Calculated properties

Within TPSSh, GdGaO3 [Pm-3m] (remark: doubtful: the result may have an error that comes from the set-up or the analysis) is found to have a median energy of the optical transitions of 10.32 eV. Within rVV10+U, Ca₂GdIn₉ [I4/mmm, #139] is found to have a theoretical band gap of 0.00 eV. Br₂Cl₄CsOsRb [I4̄m2, #119] was studied in r2SCAN (remark: doubtful: the run may have ended in a false, metastable or unconverged electronic or spin state), where its density of states within about 0.2 eV of the Fermi level equals 0.489 states/eV per atom and its spin polarisation near the Fermi level equals -100 %. Within MS-B86bl, CaNi₈Sn₄Sr [I422, #97] (+0.8% (110) biaxial strain) is found to have a density of states within about 0.4 eV of the Fermi level of 0.722 states/eV per atom.